Computed values

At the r2SCAN level, CeY₄N₅ in I4/m shows a mean vibrational wavenumber of the Ce sublattice of 156 cm-1, a mean vibrational wavenumber of the Y sublattice of 182 cm-1 and a mean vibrational wavenumber of the N sublattice of 378 cm-1.